Calculations on Al4GaAs4Sb [I-4m2, no. 119] with DFT-PBEsol yield an E_form of -0.32 eV atom⁻¹.
Calculations on GaSiIO6 [P312, no. 149] with DFT-r2SCAN yield an E_form of -1.27 eV atom⁻¹.
With DFT-r2SCAN, we obtain for Mg2CdZnSe4 [P-4m2] an E_form of -1.12 eV atom⁻¹.
With DFT-PBEsol, we obtain for SrCs2Se2O8 [R-3m, no. 166] an E_form of -1.60 eV atom⁻¹.
With DFT-HSE06, we obtain for ScAuSn [P63mc] (remark: doubtful: it includes the strain energy of another functional's geometry) an E_form of -0.77 eV atom⁻¹.
With DFT (LDA), we obtain for RbSe3Br [R3m, no. 160] an E_form of -0.42 eV atom⁻¹.
Calculations on RuCrTa2 [Fm-3m, no. 225] with DFT (LDA) yield an E_form of -0.25 eV atom⁻¹.
With MS2, we obtain for Ca3AsClBr2 [P4/mmm, no. 123] an E_form of -1.99 eV atom⁻¹.
Calculations on HfSnSe3Te [P3m1] with optB88-vdW yield an E_form of -0.76 eV atom⁻¹.
With DFT-PBEsol, we obtain for Ba2MgCrO6 [Fm-3m] an E_form of -2.48 eV atom⁻¹.
Calculations on TiZr2Pb3O9 [P3m1, no. 156] with DFT-HSE06 yield an E_form of -2.47 eV atom⁻¹.
With MACE-MPA-0 (machine-learned potential), we obtain for Cu4Ta3NbO12 [C2] an E_form of -2.19 eV atom⁻¹.